Calculated properties

crystal  case  functional  remark  total spin population on the Ga atoms [electrons]  total spin population on the Mg atoms [electrons]  total spin population on the O atoms [electrons]  total spin population on the S atoms [electrons]
monoclinic Ga₂O₃  sulfur dopant on an oxygen site adjacent to a magnesium dopant on a gallium site, charge 0, spin 1/2, on the O site with 3 Ga at a mean 1.91 Å and the Ga site with 6 O at a mean 2.00 Å, about C1 symmetry  PBEsol on HSE06 geometries  this charge is never the stable one  0.01  0.03  0.43  0.53